{"formula": "CoCp(CO)2 adsorbed on bare Ru(0001)", "case": "coverage 0.99 per nm², intact", "xc": "rev-vdW-DF2", "remark": "at best metastable, as a reacted form is lower in r2SCAN+rVV10", "minimum Co-Ru distance between adsorbate Co and surface Ru [angstrom]": 2.62}